Computed values

Ti2AuAl (I4/mmm)
functional: LAK
volume: 16.7 Å³ per atom